- SnSSe (S-Sn-Se upward) on HfSe2, AbC AcB stacked heterobilayer, stacking listed bottom to top, anions in uppercase, layers strained to a common in-plane lattice constant: rev-vdW-DF2 (remark: not checked against measurements; rough, as the gap is nearly or fully closed; sensitive to the choice of valence shells) interlayer spacing between the facing atomic planes 2.978 Å
- HfSSe (S-Hf-Se upward) on ZrS2, AbC AcB stacked heterobilayer, stacking listed bottom to top, anions in uppercase, layers strained to a common in-plane lattice constant: r2SCAN+rVV10 (remark: not checked against measurements) interlayer spacing between the facing atomic planes 3.076 Å, electrostatic potential step (vacuum above minus below) -7.5 mV, interlayer shear mode of rigid layers 14.7 cm-1, interlayer breathing mode of rigid layers 33.7 cm-1, electron transfer from the lower layer to the upper -1.18 ×10¹² cm⁻²
- ZnCl2/PtS2 bilayer with CdI2-type ZnCl2 over PtS2, antiparallel, in AbC AcB stacking, stacking listed bottom to top, anions in uppercase, layers strained to a common in-plane lattice constant: r2SCAN+rVV10 (remark: not checked against measurements) interlayer spacing between the facing atomic planes 3.096 Å, electrostatic potential step (vacuum above minus below) 181.6 mV, interlayer breathing mode of rigid layers 31.3 cm-1, electron transfer from the lower layer to the upper -4.90 ×10¹² cm⁻²
- ZrSSe (S-Zr-Se upward) on PtSe2, AbC AcB stacked heterobilayer, stacking listed bottom to top, anions in uppercase, layers strained to a common in-plane lattice constant: r2SCAN+rVV10 (remark: not checked against measurements) interlayer spacing between the facing atomic planes 3.117 Å, electrostatic potential step (vacuum above minus below) 51.9 mV, interlayer shear mode of rigid layers 12.3 cm-1, interlayer breathing mode of rigid layers 27.7 cm-1, electron transfer from the lower layer to the upper -2.63 ×10¹² cm⁻²
- α-In2Se3-like In2S3 homobilayer in AbBcA BaCcB registry (bottom layer tetrahedral side down, top layer tetrahedral side up), compressed along the stacking direction at 8 GPa, stacking written bottom first, anions in caps: LDA (remark: not checked against measurements; a layer's own planes slip at some shifts, so it may keep its form only by symmetry) interlayer spacing between the facing atomic planes 2.203 Å, electrostatic potential step (vacuum above minus below) 45.1 mV, interlayer shear mode of rigid layers 34.2 cm-1, interlayer breathing mode of rigid layers 57.4 cm-1, mean electrostatic potential at the upper layer's atoms minus the lower's 42.9 mV